Computed values

When a (100)-oriented surface of Au1 Cu1 In1 Pt1 in I-4m2, #119 (6.0 Å thick) is calculated with HSE06 (remark: doubtful: it includes the strain energy of another functional's geometry), the surface energy γ is 1.22 J/m^2.
We ran HISS on a neutral La vacancy (site 1 of 3) in La5Si2Sb in Fmmm (32-atom cell) (remark: doubtful: the cells may differ in a second way, such as a distortion that only some of them made, so their differences needn't come from the stated change) and found that its near-Fermi-level density of states (DOS, window half-width ≈ 0.4 eV) is 0.903 states/eV per atom.
When the (110) surface of V8Au in I4/mmm (6.3 Å film) is calculated with r2SCAN, the electron work function is 4.67 eV.
When a P-on-Se substitution (next to 3 Ge) in ordered Sn0.5Ge0.5SSe in P3m1, #156 (sublattice concentration 1/8) is calculated with LDA, the total spin moment m_s of the cell is 0.917 μ_B and the largest single-site spin moment (m_max) is 0.492 μ_B.
When the neutral Ar interstitial in Ba2 Pd1 Sr2 in P4/mmm, #123 (supercell size: 30 atoms) is calculated with r2SCAN, the near-Fermi-level density of states (DOS, window half-width ≈ 0.4 eV) is 0.816 states/eV per atom.
We ran HISS on the (100) surface of CsNaPtAs2 in Cmcm (6.8 Å film) and found that its calculated E_g (direct) is 1.467 eV.
When a (001)-oriented surface of AgBO2 (silver metaborate) in C2/c, #15 (7.6 Å thick) is calculated with HSE06, the conduction band minimum below the vacuum level is 3.60 eV.
We ran PET-OMat-S (machine-learned potential) on As2 Eu1 Ru2 in I4/mmm, #139 and found that its average volume per atom is 19.1 Å³/atom.
When a (110)-oriented surface of Mg1 Rh1 Ru1 Si1 in F-43m, #216 (6.3 Å thick) is calculated with HSE06, the electron work function is 4.21 eV.
When a (100)-oriented surface of Hf5 N4 in I4/m, #87 (14.2 Å thick) is calculated with r2SCAN, the average nearest-neighbor distance is 2.169 Å, the vertical distance between the film's topmost and bottommost nuclei is 13.43 Å and the shortest nearest-neighbor distance is 2.079 Å.
We ran r²SCAN+SOC on a Cd-on-In substitution in Ba5 In1 Si2 in Fmmm, #69 (sublattice concentration 1/4) and found that its near-Fermi-level density of states (DOS, window half-width ≈ 0.4 eV) is 0.804 states/eV per atom.
When the neutral He interstitial in As3 Cs1 Mg2 Zn2 in Pmmm, #47 (supercell size: 32 atoms) is calculated with HISS, the calculated largest energy gap near the Fermi level is 1.711 eV and the calculated energy separation between the highest filled and lowest empty states is 1.711 eV.